{"compound": "polar o-phase (Pca21) ZrO2 (100) film with 6 layers of metal ions and vacuum on both sides", "system": "polar axis c, 1×2 cell, bare, doped with 1 Ca for Zr and 1 O vacancy per 51 Å² cell, dopants in the outermost cation layer", "method": "PBEsol on r2SCAN+rVV10 geometries", "remark": "the same calculation in r2SCAN+rVV10 missed its lab check; the doped film is only metastable; the doped film is only metastable with the dopants in the middle; includes a rearrangement of a face with the dopants in the middle", "segregation energy of calcium relative to the middle of the film, negative if favourable [eV per Ca]": -1.164}
{"compound": "substrate-free alpha-Al2O3 film (R-3c corundum) with (0001) orientation and 7 layers of cations", "system": "indexed on a 4.8 × 4.8 × 13.0 Å cell, 2×2 cell, bare, doped with 2 Ca for Al and 1 O vacancy per 78 Å² cell, dopants in the second cation layer", "method": "PBEsol on r2SCAN+rVV10 geometries", "remark": "the same calculation in r2SCAN+rVV10 missed its lab check; includes a lasting rearrangement of the host with the dopants in the middle", "segregation energy of calcium relative to the middle of the film, negative if favourable [eV per Ca]": -0.746}